Computed values

Si(111), with one H on each top Si atom, ordered monolayer of the alkyne C8H6 (Si-H* + R-C≡CH → Si-CH=CHR*, R = phenyl)
functional: BEEF-vdW on rev-vdW-DF2 geometries
remark: not checked against measurements; a small difference, which magnifies errors
reaction energy ΔE_r per molecule inserted into the monolayer (from 3.13 to 3.91 molecules/nm², negative if downhill): -2.6 eV
reaction energy ΔE_r per molecule inserted into the monolayer (from 3.91 to 5.21 molecules/nm², negative if downhill): -0.7 eV

pristine (110) facet of W, ordered monolayer of the carboxylic acid C13H10O2 (R-COOH → RCOO* + ½ H2, R = biphenyl-4-yl)
functional: BEEF-vdW on rev-vdW-DF2 geometries
remark: not checked against measurements; a small difference, which magnifies errors
reaction energy ΔE_r per molecule inserted into the monolayer (from 4.04 to 4.72 molecules/nm², negative if downhill): -2.1 eV

clean (0001) surface of ruthenium, inhibitor layer of butylamine (bound by BuNH2 → C4H10N* + ½ H2), 1.57 nm² of surface per supercell
functional: RPBE//r²SCAN+rVV10
remark: r2SCAN+rVV10 missed its lab check on layers' densities and losses
differential adsorption reaction energy per molecule, 0 → 0.6 molecules/nm² (negative = exothermic): 0.30 eV
differential adsorption reaction energy per molecule, 0.6 → 1.3 molecules/nm² (negative = exothermic): 0.49 eV
differential adsorption reaction energy per molecule, 1.3 → 1.9 molecules/nm² (negative = exothermic): 0.86 eV
differential adsorption reaction energy per molecule, 1.9 → 2.5 molecules/nm² (negative = exothermic): 1.17 eV
differential adsorption reaction energy per molecule, 2.5 → 3.2 molecules/nm² (negative = exothermic): 1.68 eV

clean (110) surface of molybdenum, inhibitor layer of 1,3-diisopropylimidazol-2-ylidene (bound by IiPr → C9H15N2* + ½ H2), 1.54 nm² of surface per supercell
functional: RPBE//r²SCAN+rVV10
remark: r2SCAN+rVV10 missed its lab check on layers' densities and losses
differential adsorption reaction energy per molecule, 0 → 0.7 molecules/nm² (negative = exothermic): -0.87 eV
differential adsorption reaction energy per molecule, 0.7 → 1.3 molecules/nm² (negative = exothermic): -0.39 eV
differential adsorption reaction energy per molecule, 1.3 → 2 molecules/nm² (negative = exothermic): 1.70 eV

clean (111) surface of copper, inhibitor layer of methanethiol (bound by MeSH → CH3S* + ½ H2), 1.48 nm² of surface per supercell
functional: optB88-vdW//r²SCAN+rVV10
remark: r2SCAN+rVV10 missed its lab check on layers' densities and losses
differential adsorption reaction energy per molecule, 0 → 0.7 molecules/nm² (negative = exothermic): -0.99 eV
differential adsorption reaction energy per molecule, 0.7 → 1.3 molecules/nm² (negative = exothermic): -1.06 eV
differential adsorption reaction energy per molecule, 1.3 → 2 molecules/nm² (negative = exothermic): -1.10 eV
differential adsorption reaction energy per molecule, 2 → 2.7 molecules/nm² (negative = exothermic): -1.01 eV
differential adsorption reaction energy per molecule, 2.7 → 3.4 molecules/nm² (negative = exothermic): -1.06 eV
differential adsorption reaction energy per molecule, 3.4 → 4 molecules/nm² (negative = exothermic): -1.03 eV

amorphous HfO2 with 6.7 OH per nm², inhibitor layer of pentanenitrile (bound by BuCN + H* → C5H10N*), 1.19 nm² cell
functional: optB88-vdW//r²SCAN+rVV10
remark: r2SCAN+rVV10 missed its lab check on layers' densities and losses; one patch of a glass that a learned potential made; this layer may not form
differential adsorption reaction energy per molecule, 0 → 0.8 molecules/nm² (negative = exothermic): -1.28 eV
differential adsorption reaction energy per molecule, 0.8 → 1.7 molecules/nm² (negative = exothermic): -1.46 eV
differential adsorption reaction energy per molecule, 1.7 → 2.5 molecules/nm² (negative = exothermic): -1.33 eV
differential adsorption reaction energy per molecule, 2.5 → 3.3 molecules/nm² (negative = exothermic): -1.39 eV
differential adsorption reaction energy per molecule, 3.3 → 4.2 molecules/nm² (negative = exothermic): -0.80 eV

amorphous RuO₂ film on Ru(0001) bearing 3.8 OH/nm² (model of the native oxide on Ru), inhibitor layer of acetylacetone (enol) (bound by Hacac + OH* → C5H7O2* + H2O), 1.57 nm² of surface per supercell
functional: RPBE//r²SCAN+rVV10
remark: r2SCAN+rVV10 missed its lab check on layers' densities and losses; its electronic state is in doubt; one patch of a glass that a learned potential made; sensitive to the site
differential adsorption reaction energy per molecule, 0 → 0.6 molecules/nm² (negative = exothermic): -0.13 eV
differential adsorption reaction energy per molecule, 0.6 → 1.3 molecules/nm² (negative = exothermic): 0.72 eV
differential adsorption reaction energy per molecule, 1.3 → 1.9 molecules/nm² (negative = exothermic): 0.65 eV
differential adsorption reaction energy per molecule, 1.9 → 2.5 molecules/nm² (negative = exothermic): 0.93 eV
differential adsorption reaction energy per molecule, 2.5 → 3.2 molecules/nm² (negative = exothermic): 2.50 eV

bare (001) surface of the monoclinic polymorph of WO₃, ordered monolayer of the thiol C18H38S (R-SH → RS* + H*, R = octadecyl, H* on a surface anion)
functional: rev-vdW-DF2
remark: not checked against measurements; a small difference, which magnifies errors; at one density or more, protons moved, so the layer isn't quite the equation's product
reaction energy ΔE_r per molecule inserted into the monolayer (from 1.84 to 3.69 molecules/nm², negative if downhill): -2.5 eV